Formula, Symmetry, Functional, Shear modulus [GPa], Young's modulus [GPa], experiment
inverse spinel Mg2TiO4, "Imma, No. 74", GGA-PBEsol, 73, 188, -
wolframite-type ScTaO4, P2/c, r²SCAN, 79, 209, -
Ni3Pt8Be, "P-3m1, No. 164", r²SCAN, 85, 227, -
L12 ZrAl3, -, r²SCAN, 75, 184, ZrAl3 (phase not stated): Young's modulus = 196 GPa (phase of the measured sample not explicitly stated)
NiTi(PO4)2, P21/c, r2SCAN+U, 65, 159, -
Ba6Sr4Ac2Cu3O6N6, "Immm, No. 71", r²SCAN, 34, 90, -
Sr2Rh2Zn, "P-3m1, No. 164", r2SCAN+rVV10, 18, 46, -
K24Mo11O45, "P1, No. 1", r²SCAN, 10, 26, -
K5Na13Ba9O18, "P31m, No. 157", r2SCAN+rVV10, 29, 72, -
HfNi2Cu4Ga6, "Immm, No. 71", GGA-PBEsol, 75, 191, -
Al8As6S3, "Cmc2_1, No. 36", r2SCAN+rVV10, 36, 89, -
KSc3Zr2S6, "P-3m1, No. 164", r²SCAN, 47, 119, -
LaSiO3F, "P-62c, No. 190", r²SCAN, 46, 122, -
ordered K1.25Li0.75BaMgH6, "R3m, No. 160", r²SCAN, 18, 45, -
Na14Cd3Sb4O20, P1, r²SCAN, 43, 110, -
AlSiAsO6, "P4_2nm, No. 102", r²SCAN, 182, 444, -
Fe5Pt4Au, P4/m, r²SCAN, 88, 230, -
ziesite (Cu2V2O7), -, r2SCAN+U+rVV10, 29, 77, -
V6TcRh, I4/mmm, r²SCAN, 97, 255, -
MnFeOs2, "Cmcm, No. 63", r²SCAN, 135, 340, -
1T-HfS2, "P-3m1, No. 164", r2SCAN+rVV10, 27, 66, -
CuIn2PSe2, "I-4m2, No. 119", r2SCAN+rVV10, 26, 69, -
ZnB2O4, "C2/c, No. 15", r²SCAN, 69, 176, -
La2CuGa3, P6/mmm, r²SCAN, 39, 100, -